Within r2SCAN, MgTiN₂ in Pmc2₁, #26 is found to have a mass density of 3.64 g/cm³, an E_compound − E_competing phases of 48 meV/atom and a cohesive energy of 5.51 eV/atom.